Simulation summary

Crystal  Case  Method  Remark  Result
zincblende indium arsenide  manganese on the indium site, charge state -1, 5 unpaired electrons, free-carrier scattering neglected, defect concentration 1 × 10²⁰ cm⁻³, T = 300 K, RTA  HSE06 (partly with r2SCAN force constants) + T-matrix and Boltzmann transport  the same calculation in r2SCAN missed its lab check on dopants that give free carriers; the defect's scattering is probably a little low; leaves out scattering by the defect's spin or reorientation; the change in the bonds probably reaches beyond the atoms calculated  phonon frequency f_50 at 50% of the accumulated κ_ph 1.0 THz; cutoff phonon mean free path for 50% accumulation of κ_lat 430 nm
ferroelectric orthorhombic hafnium oxide  zirconium–carbon defect pair (Zr(Hf)–C(O)), charge +1, at a 4-fold site of O, C1 symmetry, local vibrational mode: the only one, mainly a stretch of O-C  DFT (r2SCAN)  its lab check passed, but had no case like this  harmonic isotope shift ν(¹³C) − ν(¹²C) for substitution of the defect C atom -22.7 1/cm; Δω_harm (¹⁶O → ¹⁸O at an O site 1.45 Å from the defect C) -18.1 1/cm
amorphous Ga-Zn mixed oxide with a molar Ga-to-Zn ratio of 1:1  O atom (bonded to 2 Ga and 1 Zn; 3.56 Å from the defect) at interstitial H (charge +1; as a hydroxyl; nearest metals Zn at 2.2 Å, Ga at 2.3 Å, Zn at 2.4 Å, Zn at 2.6 Å and Ga at 2.6 Å)  DFT (r2SCAN)  such values missed their lab check; a learned potential made the glass  C_Q(¹⁷O) 6.39 MHz; EFG asymmetry parameter η 0.42
SiMe3Cl adsorbed on hydroxylated tetragonal SrTiO3(001), SrO-ended, with 3.3 OH that bridge two Sr and 3.3 lattice OH per nm²  0.83 intact molecules per nm²  r2SCAN+rVV10  the real surface's reconstruction is left out; the surface is metastable, as it has a lower form; at best metastable, as a reacted form is lower in r2SCAN+rVV10  shortest interfacial Cl-Sr bond, adsorbate Cl to substrate Sr 3.32 Å; largest change in silicon-chlorine bond length on adsorption 0.021 Å; largest change in silicon-carbon bond length on adsorption -0.010 Å
gas-phase dissociation MnCp(CO)(SMe2) → Mn(CO)(SMe2) + Cp  -  PBE0-D3(BJ)//ωB97X-D3(BJ)  not checked against measurements  D_0 3.53 eV
gas-phase ligand-exchange intermediate (reactants NbBr5 + BCl3, products NbBr4Cl + BBrCl2)  singlet spin state, old bonds retained alongside the new  ωB97M-V//ωB97X-D3(BJ)  not checked against measurements  enthalpy relative to the separated reactants at 298 K 4.5 kJ/mol
N on O's site with added H near the interface of amorphous HfO2 on amorphous InGaZn4O7  0.5 Å into the amorphous InGaZn4O7 from interface 1  DFT (r2SCAN)  one site in one model; the passivant doesn't stay bonded at the defect; its depth differs with its charge; this method missed its lab check  O–H bond length in charge state +6 1.011 Å; harmonic wavenumber of the O-H stretching vibration for charge state +6 2857 1/cm; harmonic O-D stretch wavenumber at charge state +6 2080 1/cm
α-cristobalite SiO2(101) surface with 4.9 single silanol groups per nm²  band of the symmetric C-H stretch of CH3 bonded to Si (3 modes per cell) at the reacting site before the step O-SiMe3* + SiCl4 → O-SiCl3* + SiMe3Cl (earlier: SiMe3(NMe2) binds at O-H and loses NMe2 as HNMe2), slab model with a cell area of 1.6 nm²  r2SCAN+rVV10  such values missed their lab check in r2SCAN+rVV10  intensity-weighted average harmonic wavenumber 3008 1/cm; ν_anh (Morse estimate) 2882 1/cm; vibrational wavenumber in the harmonic approximation with hydrogen exchanged for deuterium 2162 1/cm